Calculated properties

We ran DD-PBE0 on HSE06 geometries on Ir(Al) in wurtzite aluminum nitride (charge -1, spin 3/2, about C3v symmetry, nucleus: Al with 4 N at 1.88 to 1.90 Å, 5.3 Å from the atom with the most spin, mean of 6 alike) (remark: the isotropic part lacks core polarization) and found that its isotropic hyperfine parameter a for ²⁷Al is 1.10 MHz and its ²⁷Al anisotropic hyperfine constant b (A∥ = a + 2b) is 0.16 MHz.